Calculations on Ru(C<sub>2</sub>H<sub>5</sub>)(CO)* → Ru(CO)* + C<sub>2</sub>H<sub>5</sub>* on Ru(10-15) with optB88-vdW//rev-vdW-DF2 (remark: this method puts whole depositions too far uphill) yield a surface reaction energy ΔE, each adsorbate in its own cell of -0.12 eV.